First-principles data

According to r2SCAN+rVV10 with independent particles and r2SCAN+rVV10's gap, at 2000 nm, Ba$_2$BiBr [R$\bar{3}$m] (gap: own, wavelength: 2000, thickness: 500) has a sub-direct-gap refractive index n(2000 nm) of 2.81 and a birefringence at 2000 nm (if below the direct band gap) of 0.052.